We ran HSE12s on a (110)-oriented surface of Y₃ScIn₄ [P4/mmm] (7.7-Å-thick slab) and found that its density of states within about 0.2 eV of the Fermi level is 0.829 states/eV per atom. We ran PBEsol on neutral antisite palladium on the chromium sublattice in CrPd₆Sn [P4/mmm] (32-atom supercell) and found that its density of states within about 0.4 eV of the Fermi level is 0.978 states/eV per atom, its spin polarisation near the Fermi level is 30.28 %, its net spin moment of the cell is 8.22 μB and its largest spin moment on one atom is 2.886 μB. We ran PET-OMat-S (machine-learned potential) on Li₂Mn₃Te₄ [Cm] and found that its highest zone-centre vibration of the computed cell is 245.2 cm⁻¹. We ran r²SCAN+SOC on a neutral barium monovacancy (3-fold site) in Ba₉In₄ [P1̄] (26-atom supercell) and found that its density of states within about 0.4 eV of the Fermi level is 1.107 states/eV per atom. When the (0001) surface of Zn4Al3 [P63/m] (6.9 Å film) is calculated with HSE06, the density of states within about 0.2 eV of the Fermi level is 0.415 states/eV per atom. We ran SOGGA on scandium at the platinum position in Pt₂B [P6₃/mmc] (on 1 of 16 sublattice sites) and found that its density of states within about 0.4 eV of the Fermi level is 0.399 states/eV per atom. We ran PBEsol+DMFT on a (001)-oriented surface of LaNiAu₂ [Cmcm] (15.0-Å-thick slab) and found that its largest lasting moment of a d shell in the paramagnet is 0.144 μB, its largest instantaneous moment of a d shell is 0.993 μB and its mass enhancement of the quasiparticles is 1.258. We ran HSE06 on a (100)-oriented surface of In₃Ga₂Sn₂ [C2/m] (10.2-Å-thick slab) (remark: doubtful: it includes the strain energy of another functional's geometry) and found that its surface energy is 0.41 J/m2. When La₃B₄ [Immm] is calculated with HISS, the calculated band gap is 0.00 eV. When ruthenium at the silicon position in beta-Y₂Si₂O₇ [C2/m] (on 1 of 6 sublattice sites) is calculated with HSE06, the calculated widest gap near the Fermi level is 3.127 eV and the calculated gap between filled and empty levels is 3.127 eV. We ran r2SCAN on a (100)-oriented surface of Rh₃Pt [I4/mmm] (3.8-Å-thick slab) and found that its density of states within about 0.2 eV of the Fermi level is 2.059 states/eV per atom. We ran r2SCAN on Ir₂AlGaO₈ [Imm2] and found that its density is 8.431 g/cm³, its mean distance to the nearest neighbour is 1.898 Å, its lattice constant a is 6.296 Å, its lattice constant b is 6.297 Å, its lattice constant c is 6.053 Å and its mean distance from Ga to its 6 nearest neighbours is 1.960 Å.